Simulation summary

r2SCAN+rVV10 gives the removal of one surface atom as SiCl(g) on Si(110), H-capped at every top Si atom, with Cl in place of 9.6 H per nm² (surface unit cell of 1.25 nm²) (remark: not checked against measurements; an upper bound) an energy cost of removal at the easiest site found, with any ligands abstracted from the surface of 4.86 eV.